Computed values

PBE+D3(BJ) gives Cl4Ti (P2/c) (remark: doubtful) a hole effective mass (harmonic mean over directions) of 1.300 m₀.